First-principles data

Within DFT-r2SCAN, Zn on Al's site next to Zr on Al's site in wurtzite AlN (P63mc) (charge 0) (remark: such values missed their lab check) is found to have a ΔE$_B$(N 1s) w.r.t. perfect bulk (initial-state approx., 1 atom, 1.3 Å from defect center) of 0.10 eV, a ΔE$_B$(N 1s) w.r.t. perfect bulk (initial-state approx., 1 atom, 2.2 Å from defect center) of 0.18 eV, a ΔE$_B$(N 1s) relative to the perfect crystal (initial state, mean of 2 atoms 2.5 Å from the defect centre) of -0.40 eV, a ΔE$_B$(N 1s) relative to the perfect crystal (initial state, mean of 2 atoms 3.2 Å from the defect centre) of 0.32 eV, a ΔE$_B$(N 1s) w.r.t. perfect bulk (initial-state approx., 1 atom, 3.4 Å from defect center) of -0.42 eV and a ΔE$_B$(N 1s) w.r.t. perfect bulk (initial-state approx., 1 atom, 4.3 Å from defect center) of 0.52 eV.

Be on B's site next to interstitial H in h-BN (P63/mmc) (at the measured lattice, charge 0) was studied in DFT-r2SCAN (remark: such values missed their lab check), where its ΔE$_B$(N 1s) w.r.t. perfect bulk (initial-state approx., 1 atom, 1.0 Å from defect center) equals 0.94 eV, its ΔE$_B$(N 1s) relative to the perfect crystal (initial state, mean of 2 atoms 2.0 Å from the defect centre) equals -1.41 eV, its ΔE$_B$(N 1s) w.r.t. perfect bulk (initial-state approx., 1 atom, 2.7 Å from defect center) equals 0.14 eV, its ΔE$_B$(N 1s) w.r.t. perfect bulk (initial-state approx., 1 atom, 2.9 Å from defect center) equals 0.26 eV and its ΔE$_B$(N 1s) relative to the perfect crystal (initial state, mean of 2 atoms 3.6 Å from the defect centre) equals 0.21 eV.

The In$_\text{Ga}$-Zn$_\text{Ga}$ complex in gallium nitride (GaN) (in the q = -1 charge state) was studied in DFT-r2SCAN (remark: such values missed their lab check), where its ΔE$_B$(N 1s) w.r.t. perfect bulk (initial-state approx., 1 atom, 1.3 Å from defect center) equals -0.97 eV, its ΔE$_B$(N 1s) w.r.t. perfect bulk (initial-state approx., 1 atom, 2.3 Å from defect center) equals -0.52 eV, its ΔE$_B$(N 1s) w.r.t. perfect bulk (initial-state approx., 1 atom, 2.5 Å from defect center) equals -0.83 eV, its ΔE$_B$(N 1s) w.r.t. perfect bulk (initial-state approx., 1 atom, 2.6 Å from defect center) equals -0.82 eV, its ΔE$_B$(N 1s) relative to the perfect crystal (initial state, mean of 2 atoms 3.3 Å from the defect centre) equals -0.47 eV and its ΔE$_B$(N 1s) w.r.t. perfect bulk (initial-state approx., 1 atom, 3.4 Å from defect center) equals -0.88 eV.